Simulation summary

| crystal | space group | functional | energy of formation [eV per atom] |
|---|---|---|---|
| Rb₂H₄TeO₆ | C2/c | r²SCAN+rVV10 | -1.38 |